Computed values

collision theory for hard spheres 5 Å across run on gas-phase ligand-exchange reaction AlF3 + BCl3 → AlClF2 + BCl2F (remark: not checked against measurements; no saddle was found, and the real rate may be far lower) finished: log10 of an upper limit on the rate constant (cm³ molecule⁻¹ s⁻¹) at 100 °C in the high-pressure limit = -9.5, log10 of an upper limit on the rate constant (cm³ molecule⁻¹ s⁻¹) at 200 °C in the high-pressure limit = -9.4, log10 of an upper limit on the rate constant (cm³ molecule⁻¹ s⁻¹) at 300 °C in the high-pressure limit = -9.4, log10 of an upper limit on the rate constant (cm³ molecule⁻¹ s⁻¹) at 400 °C in the high-pressure limit = -9.4
collision-limit rate theory on PBE0-D3(BJ)//ωB97X-D3(BJ) run on protolytic ligand substitution of AlF3(g) with HN(CH3)2(g) that produces Al(N(CH3)2)F2(g) and releases HF(g) (remark: the same calculation in ωB97M-V missed its lab check on rates; no saddle was found, and the real rate may be far lower; the pair may be trapped as a complex) finished: log10 of an upper limit on the rate constant (cm³ molecule⁻¹ s⁻¹) at 100 °C in the high-pressure limit = -20.5, log10 of an upper limit on the rate constant (cm³ molecule⁻¹ s⁻¹) at 200 °C in the high-pressure limit = -18.3, log10 of an upper limit on the rate constant (cm³ molecule⁻¹ s⁻¹) at 300 °C in the high-pressure limit = -16.8, log10 of an upper limit on the rate constant (cm³ molecule⁻¹ s⁻¹) at 400 °C in the high-pressure limit = -15.8
collision-limit rate theory on CCSD(T)//ωB97X-D3(BJ) run on reaction of AlF3 with CH3OH to form Al(CH3O)F2 and HF in the gas phase (remark: the same calculation in ωB97M-V missed its lab check on rates; no saddle was found, and the real rate may be far lower; the pair may be trapped as a complex) finished: log10 of an upper limit on the rate constant (cm³ molecule⁻¹ s⁻¹) at 100 °C in the high-pressure limit = -15.1, log10 of an upper limit on the rate constant (cm³ molecule⁻¹ s⁻¹) at 200 °C in the high-pressure limit = -13.8, log10 of an upper limit on the rate constant (cm³ molecule⁻¹ s⁻¹) at 300 °C in the high-pressure limit = -13.0, log10 of an upper limit on the rate constant (cm³ molecule⁻¹ s⁻¹) at 400 °C in the high-pressure limit = -12.4
collision-limit rate theory on CCSD(T)//ωB97X-D3(BJ) run on gas-phase ligand exchange Ni(CH2CHCH2)Cp + AlCl3 → NiCpCl + Al(CH2CHCH2)Cl2 (remark: not checked against measurements; no saddle was found, and the real rate may be far lower; a large T1 diagnostic; needs a change of spin, so may be far slower) finished: upper-bound log10 k_inf (triplet pathway, T = 100 °C, k_inf in cm3 molecule-1 s-1) = -25.0, upper-bound log10 k_inf (triplet pathway, T = 200 °C, k_inf in cm3 molecule-1 s-1) = -21.4, upper-bound log10 k_inf (triplet pathway, T = 300 °C, k_inf in cm3 molecule-1 s-1) = -19.0, upper-bound log10 k_inf (triplet pathway, T = 400 °C, k_inf in cm3 molecule-1 s-1) = -17.4
collision-limit rate theory on PW6B95-D3(BJ)//ωB97X-D3(BJ) run on reaction of MoOCl3 with CH3OH to form MoO(CH3O)Cl2 and HCl in the gas phase (remark: the same calculation in ωB97M-V missed its lab check on rates; no saddle was found, and the real rate may be far lower) finished: log10 of an upper limit on the rate constant (cm³ molecule⁻¹ s⁻¹) at 100 °C in the high-pressure limit = -10.8, log10 of an upper limit on the rate constant (cm³ molecule⁻¹ s⁻¹) at 200 °C in the high-pressure limit = -10.7, log10 of an upper limit on the rate constant (cm³ molecule⁻¹ s⁻¹) at 300 °C in the high-pressure limit = -10.7, log10 of an upper limit on the rate constant (cm³ molecule⁻¹ s⁻¹) at 400 °C in the high-pressure limit = -10.6
collision theory for hard spheres 5 Å across run on the gas-phase reaction Hf(N(CH3)2)3Cp + C6H5OH → Hf(OC6H5)(N(CH3)2)2Cp + HN(CH3)2, second reactant: a molecular model of a phenolic hydroxyl; surface modeled: an oxidised carbon mask, or a resist (remark: not checked against measurements; no saddle was found, and the real rate may be far lower) finished: log10 of an upper limit on the rate constant (cm³ molecule⁻¹ s⁻¹) at 100 °C in the high-pressure limit = -9.6, log10 of an upper limit on the rate constant (cm³ molecule⁻¹ s⁻¹) at 200 °C in the high-pressure limit = -9.5, log10 of an upper limit on the rate constant (cm³ molecule⁻¹ s⁻¹) at 300 °C in the high-pressure limit = -9.5, log10 of an upper limit on the rate constant (cm³ molecule⁻¹ s⁻¹) at 400 °C in the high-pressure limit = -9.5
collision theory for hard spheres 5 Å across run on the gas-phase ligand exchange InCl3 + Zn(C2H5)2 → In(C2H5)Cl2 + Zn(C2H5)Cl (remark: not checked against measurements; no saddle was found, and the real rate may be far lower) finished: log10 of an upper limit on the rate constant (cm³ molecule⁻¹ s⁻¹) at 100 °C in the high-pressure limit = -9.6, log10 of an upper limit on the rate constant (cm³ molecule⁻¹ s⁻¹) at 200 °C in the high-pressure limit = -9.6, log10 of an upper limit on the rate constant (cm³ molecule⁻¹ s⁻¹) at 300 °C in the high-pressure limit = -9.5, log10 of an upper limit on the rate constant (cm³ molecule⁻¹ s⁻¹) at 400 °C in the high-pressure limit = -9.5
collision-limit rate theory on PW6B95-D3(BJ)//ωB97X-D3(BJ) run on gas-phase ligand-exchange reaction TaF5 + TiCl4 → TaClF4 + TiCl3F (remark: not checked against measurements; no saddle was found, and the real rate may be far lower) finished: log10 of an upper limit on the rate constant (cm³ molecule⁻¹ s⁻¹) at 100 °C in the high-pressure limit = -10.0, log10 of an upper limit on the rate constant (cm³ molecule⁻¹ s⁻¹) at 200 °C in the high-pressure limit = -9.8, log10 of an upper limit on the rate constant (cm³ molecule⁻¹ s⁻¹) at 300 °C in the high-pressure limit = -9.7, log10 of an upper limit on the rate constant (cm³ molecule⁻¹ s⁻¹) at 400 °C in the high-pressure limit = -9.7